- MgCN₂ (magnesium carbodiimide) (R3̄m, No. 166), [0001] axis strained uniaxially by +3%: LDA elastic strain energy 10.94 meV atom⁻¹, applied uniaxial stress (σ > 0 for tension) 11.23 GPa
- Al₃Ni₄Zn (P4/mmm, No. 123): HISS computed VBM–CBM gap 0.00 eV
- ordered GeS₀.₈Te₀.₂ (I4̄m2, No. 119): HSE (remark: doubtful: it relaxed to a cell whose proportions differ from the given one's by over 8%) computed VBM–CBM gap 0.00 eV
- Na3H2At (I4/mmm): GGA-PBEsol (remark: without LO-TO splitting) ω_max(Γ) 760 cm^-1